Computed values

Task: estimate the r²SCAN+rVV10 result for P15S2 [P1].
Answer: volume 20.7 Å³ per atom

Q: What does optB86b-vdW give for orthorhombic Mo₂TeI₂ [Cmcm]?
A: The formation energy is -0.27 eV per atom.